Simulation summary

* Sn substituting for Ta in amorphous Ta75Si25, site average: RPBE on r²SCAN geometries (remark: not checked against measurements; a learned potential made the glass) substitutional formation energy referenced to bulk Sn and bulk Ta 1.22 eV